The reaction O-Zr(C5H5)(NMe2)(OH)* + H2O → O-Zr(C5H5)(OH)2* + HNMe2 (co-reactant's ligand exchange; following O-H* + ZrCp(NMe2)3 → O-Zr(C5H5)(NMe2)2* + HNMe2 and then O-Zr(C5H5)(NMe2)2* + H2O → O-Zr(C5H5)(NMe2)(OH)* + HNMe2; the grafted Zr is bonded to one O of the surface) on OH-terminated α-cristobalite SiO$_2$(101) with 4.9 OH nm⁻² as single silanols (cell area 1.63 nm²) was studied in transition-state theory on HSE06-D3(BJ)//r2SCAN+rVV10 (remark: r2SCAN+rVV10 missed its lab check on barriers), where its lg(r/s⁻¹) per vacant site for reaction from the gas phase at 400 °C and 1 Torr equals 4.9, its log10 of the rate constant (s⁻¹) for reaction from the adsorbed state at 100 °C equals 9.1, its log10 of the rate constant (s⁻¹) for reaction from the adsorbed state at 200 °C equals 10.2, its log10 of the rate constant (s⁻¹) for reaction from the adsorbed state at 300 °C equals 10.9 and its log10 of the rate constant (s⁻¹) for reaction from the adsorbed state at 400 °C equals 11.4.